Calculated properties

At the r²SCAN+rVV10 level, Ti2SbSe2 in R-3m shows an average Bader charge of Ti of 1.50 e, an average Bader charge of Sb of -1.13 e and an average Bader charge of Se of -0.94 e. According to r²SCAN+rVV10, Sr3Rh4Bi4 in I-43m has a first-neighbor distance r(Rh–Bi) of 2.62 Å and a first-neighbor distance r(Sr–Bi) of 3.40 Å. At the r2SCAN level, Mg2CrRh3 in Cmmm, orthorhombic shows an average atomic basin volume of magnesium from Bader analysis of 5.1 Å^3, an average atomic basin volume of chromium from Bader analysis of 10.3 Å^3 and an average atomic basin volume of rhodium from Bader analysis of 21.7 Å^3. According to r²SCAN with spin–orbit coupling, Rb2AgInAs2 in Ibam, orthorhombic has a r2SCAN-calculated gap including spin-orbit effects of 0.58 eV. According to r2SCAN, Au4In3Ge in Pmm2, orthorhombic has a n(Ge 4s) per atom summed over filled states of 1.8, a DOS-weighted average of E − E_F over occupied Ge 4s states of -7.86 eV, a n(Ge 4p) per atom summed over filled states of 2.6 and a DOS-weighted average of E − E_F over occupied Ge 4p states of -3.56 eV. According to r²SCAN+rVV10 shifted to the HSE06 gap, InBr3 in R-3 has a long-wavelength index of refraction of 2.01, an ε_∞ of 4.03, a real part of the complex refractive index at 589 nm of 2.07, a Δn (long-wavelength limit) of 0.022, an optical anisotropy Δn (589 nm) of 0.024 and an Abbe number of 20. According to r²SCAN shifted to the HSE06 gap, SrScAsO in Pmc21 has a long-wavelength index of refraction of 2.43, an ε_∞ of 5.90, a real part of the complex refractive index at 589 nm of 2.75, a Δn (long-wavelength limit) of 0.274, an optical anisotropy Δn (589 nm) of 0.422 and an energy at which direct absorption first reaches 1 per micrometre of 2.39 eV. According to r2SCAN, TaNi4Ag in F-43m, cubic has a L* of 79, a CIE a* of 7, a CIE 1976 b* coordinate of 0.00 and a C*_ab of 7.